Simulation summary

We ran r2SCAN on CoRuCuAl₂ in P4mm and found that its a-axis lattice constant is 2.900 angstrom, its length of lattice vector c is 14.60 angstrom, its calculated density is 7.505 g/cm3, its mean NN distance is 2.497 angstrom, its minimum first-shell coordination distance d_min of Cu is 2.502 angstrom and its longest center-to-vertex distance in the Cu coordination polyhedron is 3.146 angstrom.
When C₄H₁₆Cl₄FeN₂ in P2₁/c is calculated with TM, the net magnetization is 0.15 μB/atom.
We ran PET-OMat-S (machine-learned potential) on LaYMn₄Si₄ in Cmmm and found that its lowest zone-center optical phonon frequency (negative if imaginary) is 110.2 cm-1.
When CaB4O7 in Cmcm (+3.6% biaxial strain in the (001) plane) is calculated with SevenNet-0 (machine-learned potential), the cell volume per atom is 8.9 A^3/atom.